Calculated properties

compound, symmetry, system, functional, remark, result
ZrTaC(001) surface, C2/m, -, r2SCAN, -, surface energy σ 2.08 J/m^2
HfTe3, P21/m, compare: mixture, BEEF-vdW, -, E_f (BEEF-vdW) -0.578 eV/atom; BEEF-vdW ensemble spread in E_form 0.124 eV/atom; uncertainty in the energy above the competing-phase mixture 24 meV/atom; ensemble fraction with E < E(competing-phase mixture) 16 %
Sr5Ga6O14(001) surface, Cmc21, -, r2SCAN, -, surface energy σ 1.16 J/m^2
Ti3NbC4(01-18) surface, R-3m, -, r2SCAN, -, workfunction 4.07 eV
TiGe2O6, P42/mnm, -, r2SCAN+rVV10, -, V/N 9.6 Å³/atom
VSe2I2(20-1) surface, C2/m, -, r2SCAN+D4, perhaps lowered by a distortion, surface energy σ 0.21 J/m^2
Zr2CuSi2, C2/m, -, r2SCAN, -, heat of formation -0.81 eV/atom
Ti2TaMo2(001) surface, I4/mmm, -, r2SCAN, "on (001), O next to Ti, H to Mo and Ti", r2SCAN final-state (FS) energy of H2O split into neighbouring adsorbates -2.69 eV
ullmannite-type IrSbSe, P213, -, r2SCAN+rVV10, -, heat of formation -0.55 eV/atom
Sr2Zn2I, R-3m, -, r2SCAN+rVV10, -, V/N 30.6 Å³/atom
Hg2ZnTe3, Cc, -, "derived from HSE06, and from the study of doping limits (r2SCAN+rVV10, against HSE06's band edges)", -, width of the Fermi-level window between the doping limits 1.33 eV
Sc3GaO6, Ia-3, -, PBEsol, -, V/N 11.3 Å³/atom
Ca4NCl5, C2/m, -, r2SCAN+rVV10, -, magnetization M 0.00 μB per atom
ordered ZnTe0.5S0.5(010) surface, Cm, -, r2SCAN, "on (010), next to S and Zn", activation barrier E_a for dissociative adsorption of H2(g) calculated with the r2SCAN functional 1.163 eV; r2SCAN final-state (FS) energy of H2 split into neighbouring adsorbates 1.03 eV; H2 dissociation TS energy (r2SCAN) 1.16 eV
Li3AlSiO5, Pna21, -, HSE06, -, calculated energy band gap 6.79 eV
VNiP, Pnma, -, LDA, -, crystal density 7.06 g/cm³; decomposition energy (negative if stable) -49 meV/atom; N(E_F) 0.50 per eV per atom
CaZn7Sn16O40, Fmm2, -, r2SCANh, -, magnetization M 0.00 μB per atom
Ag2HgSiSe3S, Cm, -, r2SCAN+rVV10, -, bulk modulus 46 GPa
Sc4AsTe3, P63/mmc, -, r2SCAN+rVV10, -, calculated energy band gap 0.00 eV
Mn4FeAl5(110) surface, P4/mmm, -, r2SCAN, -, workfunction 4.53 eV
Hf3AlO(001) surface, Cmcm, -, r2SCAN+rVV10, -, surface energy σ 2.21 J/m^2
Mo4FeB3, I4/mcm, -, r2SCAN, -, maximum local magnetic moment 2.31 μ_B; μ_0M 0.00 T; absolute DOS spin polarization at E_F 0.00 %; E(lowest non-FM order) − E(FM) -29 meV per magnetic atom
Hf23VN12, Pmm2, ISPIN = 1, r2SCAN, -, heat of formation -1.32 eV/atom
Mg2TeI2, R-3m, -, r2SCAN+rVV10, -, crystal density 4.61 g/cm³; decomposition energy (negative if stable) 19 meV/atom; cohesion energy 2.92 eV/atom